vdW-DF3-opt2 predicts that Mg4TeSe2S (P-4m2) has a cell volume per atom of 27.1 Å^3/atom.
r²SCAN gives interstitial Sc in In2Mo3O12 (Pbcn) a net cell magnetic moment change ΔM for one added Sc atom of 1 μ_B.
r²SCAN predicts that the (110) surface of spinel CdAl2O4 has a γ_surf of 1.62 J/m^2.
r²SCAN predicts that Ca3Ni4Ge4 (Immm) has a D_calc of 5.76 g/cm³, an E_compound − E_competing phases of 105 meV atom⁻¹, a crystal binding energy relative to isolated atoms of 4.14 eV/atom and an electronic DOS g(EF) of 0.58 per eV per atom.
r2SCAN+rVV10 gives Tb(SeO3)Cl (Pnma) a D_calc of 4.87 g/cm³ and an E_compound − E_competing phases of -45 meV atom⁻¹.
r²SCAN gives Ba3Bi5 (Fdd2) an enthalpy of formation of -0.89 eV/atom.
a search for hops corrected in HSE06 (with a learned potential, which alone relaxed some or all structures) gives SmAsO4 (I41/a) (ion: H, by: interstitial, directions: 3) a HSE06-calculated migration energy Em for 3D diffusion of H_i of 0.464 eV.
r²SCAN predicts that BaNiSi2 (Pmmn) has a net magnetic moment μ of 0.00 μ_B/atom.
RPBE gives Sr3Pd4In4 (I-43m) (remark: −0.44 eV on another face) a ΔE_H (RPBE) of -0.19 eV.
r2SCANh gives Ga17AlO18(AsO4)6 (P1) a calculated bandgap of 4.53 eV.
an optimally tuned hybrid with spin-orbit coupling gives aragonite-type BaCO3 a calculated bandgap of 8.17 eV.
r²SCAN predicts that the (001) surface of Sr8Pd23MoO32 (I-4m2) has a γ_surf of 1.70 J/m^2.
the study of a defect (r2SCAN, along one configuration coordinate) predicts that a Sb dopant on a Zr site in ferroelectric orthorhombic ZrO2 has a FWHM of the defect emission band at 300 K of 0.63 eV and a total Huang-Rhys (HR) factor of the defect centre of 15.1.
r2SCAN+U gives a neutral vacant O site in Ni2Ge3O8 (C2/m) (oxygen-rich environment) a defect formation energy of 4.88 eV.
r²SCAN predicts that the (1-21) surface of NaAg7Ga8Se8S8 (P1) has a γ_surf of 0.40 J/m^2.
r²SCAN predicts that Mg3TaIr4 (Im-3m) has an average surface energy γ_avg of the Wulff particle of 2.30 J/m^2, an equilibrium morphology flatness of 1, an elongation of the crystal's equilibrium form of 1, a particle sphericity from the Wulff construction of 0.95 and a 5 nm particle formation energy of -0.303 eV/atom.
r2SCANh gives HfGeTe3 (Pnma) a calculated bandgap of 0.75 eV.
r²SCAN predicts that the (001) surface of MgZr4N5 (I4/m) (remark: on (001), O next to Zr, H to N and Zr) has a r2SCAN activation energy for dissociation of adsorbed H2O of 0.11 eV and a r2SCAN transition-state energy for H2O dissociation of -0.53 eV.
r²SCAN gives Zn3BeS4 (I-42m) (remark: no self-trapped carrier was found) a STH binding energy of 0.00 eV.
r²SCAN predicts that Pd6AuZn (C2/m) has a H adsorption energy (r2SCAN) of -0.62 eV, an O adsorption energy (r2SCAN) of 1.32 eV and a r2SCAN-calculated ΔΔE_ads(H − O) of -1.94 eV.
r²SCAN gives Ac2O3 (P-3m1) a compression modulus of 108 GPa.
r2SCAN+rVV10 predicts that Gd5Pb3 (P63/mcm) has a D_calc of 9.73 g/cm³, an E_compound − E_competing phases of -29 meV atom⁻¹, a crystal binding energy relative to isolated atoms of 4.56 eV/atom and an electronic DOS g(EF) of 0.29 per eV per atom.
DD-r2SCANH with spin-orbit coupling predicts that ZnBeS2 (R3m) has a calculated bandgap of 4.46 eV.
GGA-PBEsol gives the (210) surface of cubic Laves phase ZrW2 a γ_surf of 3.34 J/m^2.